Calculated properties

According to rev-vdW-DF2, ReB2-type RuB2 (P63/mmc) (+2% uniaxial strain along [0001]) has a density of electronic states g(E) within roughly 0.2 eV on either side of the Fermi level of 0.382 states/eV per atom and a longitudinal stress in uniaxial tension (+) or compression (−) of 13.77 GPa.
At the MACE-MPA-0 (machine-learned potential) level, Mg3Ni2Rh (P4/mmm) (remark: without LO-TO splitting) shows a top zone-centre optical mode of 284 cm⁻¹.
At the TPSS level, ordered In0.75Ga0.25Te (Cmcm) (remark: doubtful: the gap is so narrow that the bands may be crossed or inverted) shows a theoretical band-gap energy of 0.09 eV.
At the rVV10 level, SbN2SeS (C2/m) shows a bulk modulus B of 17 GPa.
According to HSE06, HfZr3Pt2 (P4mm) has a density of electronic states g(E) within roughly 0.2 eV on either side of the Fermi level of 0.413 states/eV per atom, a G_VRH of 63.17 GPa, a Hill-averaged Young's modulus of 166.1 GPa, a second-order elastic constant C11 of 251.8 GPa, a second-order elastic constant C12 of 108.6 GPa and a second-order elastic constant C13 of 119.0 GPa.
At the HSE06 level, Ir2BaBAs (I4mm) shows an average volume per atom of 19.2 A^3/atom.
At the r²SCAN level, ordered ZnS0.25Se0.75 (Cm) (remark: without LO-TO splitting) shows a top zone-centre optical mode of 292 cm⁻¹.
According to SCAN, 1T-PdSe2 (-2% [0001] uniaxial strain) has a density of electronic states g(E) within roughly 0.2 eV on either side of the Fermi level of 0.365 states/eV per atom and an average Fermi velocity of 5.145 10⁵ m/s.